{"formula": "B3As2Sb", "sg": "P3m1", "case": "-2.25% biaxial strain in the (10-10) plane", "xc": "HSE06 hybrid DFT", "computed energy band gap [eV]": 1.0}